{"compound": "potassium thallium gold iodide (KTlAu2I4)", "space_group": "I422", "method": "hybrid DFT (HSE06)", "calculated band gap [eV]": 3.46}